DFT results

1. Cd₂SeTe (112̄0) surface (P3m1), film 4.4 angstroms in thickness: LDA mean nearest-neighbour (NN) spacing 2.573 angstrom, separation of the film's two opposite outermost atomic planes 2.933 angstrom, min. internuclear distance 2.527 angstrom